First-principles data

Formula, Symmetry, Case, Theory, Remark, Result
Cd2TeSe, I-42d, Li on Cd's site, DD-RSH-CAM, -, (-1/0) thermodynamic transition level above the valence band edge 0.05 eV; (-1/0) thermodynamic transition level below the conduction band edge 1.83 eV
Bi₂Se₃, C2/m, Se interstitial, r²SCAN+rVV10 with HSE06 band edges, further charges may be stable, (-2/0) thermodynamic transition level above the valence band edge 0.62 eV; (-2/0) thermodynamic transition level below the conduction band edge 0.22 eV